Simulation summary

crystal, space group, theory, CIELAB lightness L*, colour parameter a*, CIELAB b*, chroma (C*_ab)
Hf2Rh5As, Pbam, r2SCAN, 78, -1, 1, 2
SrY5In6, #71, r2SCAN, 82, -2, -1, 3
FeIr, #221, r2SCAN, 85, -5, 1, 5
Nb2Ga3, #83, r2SCAN, 76, 1, 4, 4
Zr5TiIr6, #12, r2SCAN, 77, 0.00, 1, 1
Sr2AgGe, #11, r2SCAN, 75, 3, 6, 7
L12 ScRh3, -, r2SCAN, 88, -2, 14, 14
NiZr2Se4, #8, r2SCAN, 66, 1, 1, 1